Calculated properties

formula & symmetry & case & functional & result \\
\hline
Ga2S3 & Imm2 & - & r²SCAN & longest distance from S to its first shell of neighbours 2.322 Å \\
orthorhombic SnS & Pnma & -2% strain applied along the [001] axis & r²SCAN & longest distance from S to its first shell of neighbours 2.651 Å; mean transverse strain 0.606 % \\
Sc2SSe2 & Immm & -1.5% biaxial strain in the (001) plane & r²SCAN & longest distance from S to its first shell of neighbours 2.588 Å; strain normal to the (001) plane 0.994 % \\
InGaS2Se & Cm & (001) biaxial strain, ε = +0.75% & HSE & longest distance from S to its first shell of neighbours 2.524 Å; strain normal to the (001) plane -0.556 % \\